Computed values

Formula & Symmetry & Method & Result \\
\hline
PaCsSe3 & No. 63 & r2SCAN+rVV10 & calculated density 5.99 g cm⁻³; energy relative to competing phases 20 meV/atom; E_coh per atom 4.77 eV atom⁻¹ \\
MnCaRb2F6 & No. 225 & DFT (r2SCAN) & calculated density 3.87 g cm⁻³; energy relative to competing phases 1 meV/atom; E_coh per atom 4.57 eV atom⁻¹ \\
RaZn2Si2 & I4/mmm & DFT (PBE) & calculated density 6.32 g cm⁻³; E_coh per atom 2.74 eV atom⁻¹; electronic DOS g(EF) 0.19 per eV per atom \\
DyB3O6 & No. 14 & r2SCAN+rVV10 & calculated density 4.14 g cm⁻³; energy relative to competing phases 136 meV/atom \\
AgNa2Sb & No. 63 & DFT (r2SCAN) & calculated density 4.36 g cm⁻³; energy relative to competing phases -49 meV/atom; E_coh per atom 2.34 eV atom⁻¹ \\
Be4OF6 & No. 4 & DFT (r2SCAN) & calculated density 2.64 g cm⁻³; energy relative to competing phases 37 meV/atom; E_coh per atom 5.49 eV atom⁻¹ \\
RhLi7 & No. 35 & DFT (r2SCAN) & calculated density 1.95 g cm⁻³; E_coh per atom 2.07 eV atom⁻¹; electronic DOS g(EF) 0.36 per eV per atom \\
PrNiO3 & Pnma & r2SCAN+U & calculated density 7.30 g cm⁻³; energy relative to competing phases -47 meV/atom; electronic DOS g(EF) 0.04 per eV per atom \\